First-principles data

Compound & System & Theory & Remark & Result \\
\hline
Ru(0001) with adsorbed cyclo-C(CC)CHCHC(CH)CHCH & - & rev-vdW-DF2 & - & net atoms-in-molecules (AIM) charge of the adsorbate -1.35 e; work-function difference between the surface with and without the adsorbate, one adsorbate per 1.02 nm² -0.87 eV; top harmonic vibrational frequency of the adsorbed species 3071 1/cm \\
MoCl$_{2}$ on Cl-precovered Mo(110) (7.1 Cl/nm²) & lateral cell area: 1.12 nm² & rev-vdW-DF2 & the layer rearranges into a higher form than its reference, and a lower one may exist & net atoms-in-molecules (AIM) charge of the adsorbate -0.38 e; work function shift upon adsorption 0.31 eV; top harmonic vibrational frequency of the adsorbed species 372 1/cm \\
PH$_{3}$ adsorbed on amorphous Si$_{3}$N$_{4}$ with 4.3 NH$_{2}$ and 4.3 NH per nm² & molecular adsorbate, areal density 0.86 nm⁻² & r²SCAN+rVV10 & one small patch, and a learned potential made the glass; the surface is metastable, as it has a lower form & net QTAIM charge of the adsorbate -0.01 e; vacuum level shift upon adsorption 0.14 eV \\
SiH$_{4}$/NiAl(110) adsorption system with a bare substrate & molecular adsorbate, areal density 1.08 nm⁻² & r²SCAN+rVV10 & partly dissociated, with a bond stretched by over 18% & net QTAIM charge of the adsorbate -0.18 e; Δφ upon adsorption -0.25 eV \\